few-layer MoS2 (N = 4) with AbA BaB AbA BaB stacking order, stacking sequence read from the bottom up, capital letters denote anions by LDA (remark: not checked against measurements; the LDA lacks long-range dispersion) -> interlayer binding energy (per interface) 12.91 meV/Å²
the gas-phase dissociative ionization e⁻ + CFBrI → CBrI⁺ + F + 2 e⁻ by CCSD(T)//ωB97X-D3(BJ) (remark: not checked against measurements) -> thermochemical threshold energy at 0 K 12.63 eV
a-Ta2O5 slab with 4.7 surface OH per nm², H2O adsorbed on a full inhibitor layer of acetic acid (bound by AcOH + OH* → C2H3O2* + H2O; 3.9 per nm²), lateral cell area 1.27 nm², under 10 Pa of gas by transition-state theory on rev-vdW-DF2//r²SCAN+rVV10 (remark: r2SCAN+rVV10 missed its lab check on layers' densities and losses; includes a rearrangement of the surface; one patch of a glass that a learned potential made; the reference surface relaxed to a lower form; the slab has a lower form) -> log10 of the equilibrium fractional coverage by the intact molecule, ignoring reactions (250 °C) -3.5
gas-phase dissociative electron attachment e⁻ + ScCl2(OEt) → ScCl2 + OEt⁻ by PBE0-D3(BJ)//ωB97X-D3(BJ) (remark: not checked against measurements) -> thermochemical threshold energy at 0 K 3.50 eV
gas-phase reaction VO(OtBu)3 → VO(OtBu)2 + OtBu by a collision-limit estimate on CCSD(T)//PBE0-D3(BJ) (remark: not checked against measurements) -> log10 of an upper bound on the high-pressure rate constant in s⁻¹ (200 °C) -20.6, log10 of an upper bound on the high-pressure rate constant in s⁻¹ (300 °C) -13.1, log10 of an upper bound on the high-pressure rate constant in s⁻¹ (400 °C) -7.8
a-SiO2 with 4.1 surface OH sites per nm², band of the twist of CH2 bonded to C and Si (mixed with the rock of CH3 bonded to C; the lower in wavenumber of 2 such; one mode per cell) at the reacting site after the step O-H* + Si(nPr)Cl3 → O-Si(nPr)Cl2* + HCl, cell area 1.5 nm² by r²SCAN+rVV10 (remark: such values missed their lab check in r2SCAN+rVV10; one small patch, and a learned potential made the glass; the product may have lower forms) -> harmonic wavenumber 1012 cm-1
Co(0001) with 1.2 Br/nm² on the terrace, etch step *CoBr + *Br → CoBr2(g) (the Co is an adatom, and takes Br from the terrace), 0.84 nm² surface cell by RPBE//r²SCAN+rVV10 (remark: not checked against measurements; a higher saddle may lie on the way; the open-shell product is less sure; the saddle may be that of another motion) -> overall barrier (largest rise from any state to a later one, desorption included) 2.00 eV
vacancy-compensated Mg-doped Pca2₁ Hf0.5Zr0.5O2, Mg on 6.25% of cation sites and vacancies on 3.12% of O sites, biaxially strained (-2%) (001) film, one Hf15Zr15Mg2O62 special quasi-random supercell, monodomain state, direction 1 the long axis and direction 3 the polar axis, with P measured from fluorite by LDA (remark: not checked against measurements) -> elastic constant C44 72 GPa, elastic constant C55 82 GPa, elastic constant C66 113 GPa
reaction Me-amd* → CH3CNCH3* + CH3N* on Ru/Si-terminated CsCl-type RuSi(110), Me-amd: N,N'-dimethylacetamidinate by rev-vdW-DF2 (remark: this method missed its lab check) -> activation barrier from the adsorbed reactant 1.31 eV
low-density a-InGaZnO4 model with ρ = 5.53 g·cm⁻³, In atom (bonded to 6 O; to 5 O without the defect; 2.60 Å from the defect) at interstitial H (charge +1; as a hydroxyl; nearest metals In at 2.6 Å, In at 2.7 Å, Zn at 2.8 Å, Zn at 3.0 Å and In at 3.1 Å) by LAK on r²SCAN geometries (remark: such values missed their lab check, which had only other elements; a learned potential made the glass) -> quadrupole coupling C_Q of ¹¹⁵In -153 MHz
wurtzite GaN doped with 8.33% B on the cation sites, (0001) layer biaxially strained by -3%, one quasi-random Ga44B4N48 structure, one polar domain by r²SCAN+rVV10 (remark: functionals disagree widely) -> clamped-ion piezoelectric constant e33 -0.98 C/m², internal-strain part of the piezoelectric constant e33 1.04 C/m²
decomposition of surface-bound CH3OH to surface-bound CH2OH and H on Rh(111) with 9.9 coadsorbed CO per nm², surface cell area 1.01 nm² by optB88-vdW//rev-vdW-DF2 (remark: not checked against measurements) -> reaction energy (each species adsorbed separately) 0.60 eV
zinc-blende GaAs (F-43m), Ba-on-Ga substitution, relaxed off-site Ba configuration, -1 charge state by HSE06 (remark: its small supercell probably lowers the symmetry; from a small supercell, whose images affect the defect strongly; rough, as an atom is too loosely held to be harmonic) -> on-site force constant of Ba (softest direction) 4.5 eV/Å², on-site force constant of Ba (intermediate direction) 4.6 eV/Å², on-site force constant of Ba (stiffest direction) 10.8 eV/Å²
gas-phase reaction B(allyl)Me2 → BMe2 + allyl by a collision-limit estimate on PBE0-D3(BJ) (remark: not checked against measurements) -> log10 of an upper bound on the high-pressure rate constant in s⁻¹ (200 °C) -19.4, log10 of an upper bound on the high-pressure rate constant in s⁻¹ (300 °C) -12.7, log10 of an upper bound on the high-pressure rate constant in s⁻¹ (400 °C) -8.0
amorphous In-Ga-Zn-O (In:Ga:Zn = 2:1:2), O atom (bonded to 1 In and 2 Ga; 1.61 Å from the defect) at interstitial H (charge -1; as a hydroxyl; nearest metals Zn at 2.4 Å, Ga at 2.5 Å, Ga at 2.6 Å, In at 2.8 Å and Ga at 2.8 Å) by r2SCAN (remark: such values missed their lab check; a learned potential made the glass; the structure isn't a minimum in HSE06; it may ionize in a larger cell; metals trap two of the electrons, and in HSE06 such forms are almost never as stable as charge +1; includes a lasting rearrangement of the glass) -> quadrupole coupling C_Q of ¹⁷O -3.56 MHz, field-gradient asymmetry η 0.81
gaseous RuF(CO)3⁺, singlet, cation of: tricarbonylfluororuthenium by ωB97X-D3(BJ) -> Ru-F distance 1.857 Å, shortest Ru-C distance (center to ligand) 1.871 Å, longest Ru-C distance (center to ligand) 1.961 Å, smallest C-Ru-C angle 88 degrees, largest C-Ru-C angle 89 degrees, smallest C-Ru-F angle 104 degrees